Calculated properties

Compound & Symmetry & System & Functional & Result \\
\hline
IrRu4 & R-3m, no. 166 & (10-11) surface, slab thickness = 6.9 Å & DFT-HSE06 & vacuum work function 4.68 eV \\
WSrO4 & C2/c, no. 15 & Ti_Sr, 1 out of 4 & DFT-HSE06 & calculated maximum gap around the Fermi energy 3.586 eV; calculated E_LUMO − E_HOMO 0.932 eV; total magnetic moment per cell 2 Bohr magnetons; maximum spin magnetic moment on a single atom 1.099 Bohr magnetons \\